* TaNbTe8 (P422): AM05 E_form -0.3 eV atom⁻¹
* ordered Mg0.5Hg0.5PbAs2 (I-4): WC atomic volume 30 A^3/atom
* ordered Rb0.5K2.5P (P3m1): HSE06 calculated smallest valence-to-conduction band gap at the same k-point 0.861 eV
* PtPd6Au (P4/mmm): PET-OMat-S (machine-learned potential) atomic volume 16 A^3/atom
* SrMg2Cu (Cmcm): PBEsol atomic volume 24 A^3/atom
* ordered Cd0.5Zn0.5O (Pmmm), at 8 GPa: LDA density of states within about 0.4 eV of the Fermi energy 0.123 states/eV per atom
* CsKNaSb (P-3m1): PBEsol calculated E_gap 0.5 eV
* PtZn2Si (P6_3/mmc): PET-OMat-S (machine-learned potential) E_form -0.3 eV atom⁻¹